Computed values

spin-polarised G0W0 from HSE06 (with PBE+U's spin-orbit coupling added) predicts that CdNiF4 (P2/c) (start: HSE06) has a band gap by G0W0 from HSE06 with spin-orbit coupling of 6.36 eV, a splitting of the conduction edge between the spins by G0W0 from HSE06 with spin-orbit coupling of 0.00 eV and a margin from the conduction edge up to the lowest empty d level by G0W0 from HSE06 with spin-orbit coupling of 2.02 eV.

spin-polarised G0W0 from HSE06 (with PBE+U's spin-orbit coupling added) predicts that manganese difluoride (MnF2) (Fm-3m) (start: HSE06) has a band gap by G0W0 from HSE06 with spin-orbit coupling of 7.51 eV, a splitting of the conduction edge between the spins by G0W0 from HSE06 with spin-orbit coupling of 0.00 eV and a margin from the conduction edge up to the lowest empty d level by G0W0 from HSE06 with spin-orbit coupling of 2.72 eV.

spin-polarised G0W0 from HSE06 (with PBEsol+U's spin-orbit coupling added) gives MnB2O4 (I-4) (start: HSE06) a band gap by G0W0 from HSE06 with spin-orbit coupling of 7.62 eV, a splitting of the conduction edge between the spins by G0W0 from HSE06 with spin-orbit coupling of 0.00 eV and a margin from the conduction edge up to the lowest empty d level by G0W0 from HSE06 with spin-orbit coupling of 0.63 eV.

spin-polarised G0W0 from HSE06 (with PBE+U's spin-orbit coupling added) predicts that AlFeCoO4 (Imma) (start: HSE06) has a band gap by G0W0 from HSE06 with spin-orbit coupling of 3.29 eV, a splitting of the conduction edge between the spins by G0W0 from HSE06 with spin-orbit coupling of 1.83 eV and a margin from the conduction edge up to the lowest empty d level by G0W0 from HSE06 with spin-orbit coupling of 0.00 eV.

spin-polarised G0W0 from HSE06 (with PBE+U's spin-orbit coupling added) predicts that rutile-type ferrous fluoride (start: HSE06) has a band gap by G0W0 from HSE06 with spin-orbit coupling of 5.45 eV, a splitting of the conduction edge between the spins by G0W0 from HSE06 with spin-orbit coupling of 0.00 eV and a margin from the conduction edge up to the lowest empty d level by G0W0 from HSE06 with spin-orbit coupling of 1.73 eV.

spin-polarised G0W0 from HSE06 (with PBE+U's spin-orbit coupling added) predicts that manganese monoxide (MnO) (I-4m2) (start: HSE06) has a band gap by G0W0 from HSE06 with spin-orbit coupling of 2.36 eV, a splitting of the conduction edge between the spins by G0W0 from HSE06 with spin-orbit coupling of 0.00 eV and a margin from the conduction edge up to the lowest empty d level by G0W0 from HSE06 with spin-orbit coupling of 2.98 eV.

spin-polarised G0W0 from HSE06 (with PBEsol+U's spin-orbit coupling added) predicts that MnCoO3 (R-3) (start: HSE06) has a band gap by G0W0 from HSE06 with spin-orbit coupling of 2.36 eV, a splitting of the conduction edge between the spins by G0W0 from HSE06 with spin-orbit coupling of 0.50 eV and a margin from the conduction edge up to the lowest empty d level by G0W0 from HSE06 with spin-orbit coupling of 0.00 eV.

spin-polarised G0W0 from HSE06 (with PBE+U's spin-orbit coupling added) predicts that NaLiMnO2 (P-4m2) (start: HSE06) has a band gap by G0W0 from HSE06 with spin-orbit coupling of 3.17 eV, a splitting of the conduction edge between the spins by G0W0 from HSE06 with spin-orbit coupling of 0.00 eV and a margin from the conduction edge up to the lowest empty d level by G0W0 from HSE06 with spin-orbit coupling of 3.20 eV.